At the LAK on r2SCAN geometries level, an O atom (bonded to 1 In, 1 Ga and 2 Zn; 3.26 Å from the defect) at interstitial H (charge +1; as a hydroxyl; nearest metals Ga at 2.3 Å, In at 2.5 Å, Ga at 2.8 Å, In at 2.9 Å and Zn at 3.0 Å) in a-InGaZnO (In:Ga:Zn = 5:1:3) (remark: such values missed their lab check; a learned potential made the glass; includes a lasting rearrangement of the glass) shows an electric quadrupole coupling constant C_Q of the O-17 nucleus of -2.45 MHz.